DFT results

Q: What does a collision-limit estimate on ωB97M(2)//PBE0-D3(BJ) give for the gas-phase reaction Ru(CO)4(OH2) → Ru(CO)4 + H2O (remark: not checked against measurements; at the collision or kT/h limit)?
A: The log10 of an upper bound on the high-pressure rate constant in s⁻¹ (200 °C) is 13.0 and the log10 of an upper bound on the high-pressure rate constant in s⁻¹ (300 °C) is 13.1.

Task: estimate the rev-vdW-DF2 result for an adlayer of atomic H on Al/Ni-terminated NiAl(110) (0.94 nm² cell).
Answer: work function (1.1 per nm²) 4.85 eV, mean Bader charge per adsorbate (1.1 per nm²) -0.42 e, work function (4.3 per nm²) 4.70 eV, mean Bader charge per adsorbate (4.3 per nm²) -0.41 e, work function (6.4 per nm²) 4.58 eV and mean Bader charge per adsorbate (6.4 per nm²) -0.42 e